Simulation summary

the study of adsorption in HSE06 (starting from r2SCAN's structures) gives the (111) facet of CuReO₄ (copper(I) perrhenate) (space group #227) a H₂O adsorption energy (HSE06) of -0.24 eV, a NH₃ adsorption energy (HSE06) of -0.51 eV and a ΔE_ad(H₂O) − ΔE_ad(NH₃) from hybrid DFT (HSE06) of 0.27 eV.

the study of adsorption in HSE06 (starting from r2SCAN+rVV10's structures) gives the (001) surface of K2Ag8MnAl5F28 (space group P4/m) (slab: large) (remark: on one of two sides that nearly tie) a H₂O adsorption energy (HSE06) of -0.74 eV.